Computed values

Q: What does r²SCAN give for Ag2FeGeSe4 [Pc, no. 7]?
A: The mass density is 5.51 g/cm³, the signed distance to the hull of all other phases (positive above) is 9 meV/atom and the cohesive energy (E_coh) is 3.33 eV per atom.

Q: What does PBE give for Cs4TiTe4 [P4_2/nmc, no. 137]?
A: The mass density is 3.89 g/cm³, the signed distance to the hull of all other phases (positive above) is -54 meV/atom and the cohesive energy (E_coh) is 3.02 eV per atom.

Q: What does r²SCAN give for MnNiGe [F-43m, no. 216]?
A: The mass density is 7.12 g/cm³, the cohesive energy (E_coh) is 4.17 eV per atom and the DOS(E_F) is 0.49 per eV per atom.

Q: What does PBE give for Sc3TiVSi3 [P-31m, no. 162]?
A: The mass density is 3.88 g/cm³, the signed distance to the hull of all other phases (positive above) is 30 meV/atom, the cohesive energy (E_coh) is 5.31 eV per atom and the DOS(E_F) is 0.66 per eV per atom.

Q: What does r2SCAN+U give for ZnMnFe4O8 [F-43m]?
A: The mass density is 5.12 g/cm³ and the signed distance to the hull of all other phases (positive above) is 0 meV/atom.
Measurements on Mn0.5Zn0.5Fe2O4 (alloy, spinel, Fd-3m) find a density of 5240.5 kg/m³, or 5.2405 g/cm³ (powder, nanostructure, X-ray density, nanocrystalline, nominal composition, secondary Fe2O3 phase present, X-ray diffraction).

Q: What does r2SCAN+rVV10 give for spinel Fe3S4?
A: The mass density is 4.11 g/cm³, the signed distance to the hull of all other phases (positive above) is -4 meV/atom, the cohesive energy (E_coh) is 4.42 eV per atom and the DOS(E_F) is 0.60 per eV per atom.
As measured, Fe3S4 (Fd-3m) has a density of 4.079 g/cm³ (300 K).

Q: What does r²SCAN give for TiTcAl2 [Fm-3m, no. 225]?
A: The mass density is 5.62 g/cm³, the cohesive energy (E_coh) is 4.90 eV per atom and the DOS(E_F) is 0.53 per eV per atom.

Task: estimate the r²SCAN result for NiTcSb2O6 [R3, no. 146].
Answer: mass density 5.17 g/cm³ and cohesive energy (E_coh) 4.71 eV per atom